Computed values

bare amorphous InGaZnO4, etch step COF2(g) → COF (on 1 Ga and 1 O) + F (on 2 Zn), with the surface's O-Ga and In-O formed (COF2 breaking its C-F bond), 1.16 nm² cell | r²SCAN+rVV10 (remark: not checked against measurements; a higher saddle may lie on the way; one patch of a glass that a learned potential made; the path starts from an adduct; the saddle covers only a later part of the step) | ΔE‡ relative to the adsorbed reactants: 0.28 eV | relative TS energy (separated reactants = 0): -1.20 eV | ΔE‡_overall (maximum of Ej − Ei with state j after state i): 0.28 eV
Si(100)-(2×1) with a monolayer of hydrogen (one H on every dimerized Si), reaction Si-H* + AlEt3 → Si-Et* + AlHEt2 (ligand's swap with surface hydrogen), simulation box cross-sectional area: 1.18 nm2 | HSE06-D3(BJ)//r²SCAN+rVV10 (remark: not checked against measurements) | barrier height ΔE‡ referenced to the adsorbed reactant state: 0.95 eV | relative energy of the TS (separated reactants = 0): 0.13 eV | activation barrier for the reverse reaction, starting from the adsorbed products: 0.99 eV | effective barrier with desorption included (largest climb from any state to a later one along the reaction path): 0.95 eV